* aqueous [VO(C₆H₅O₇)(H₂O)₂]⁻ ion, distorted octahedral, doublet, ligand bound by 1 alcohol O and 2 carboxyl O, protonated at carboxyl O; ligand, in any protonation state: citrate: B3LYP-D4/C-PCM with no outer waters bond length from V to the ligand's alcohol O 1.916 Å, shortest bond length from V to the ligand's carboxyl O 1.985 Å, longest bond length from V to the ligand's carboxyl O 2.166 Å, bond length from V to oxo 1.607 Å, bond length from V to water 2.129 Å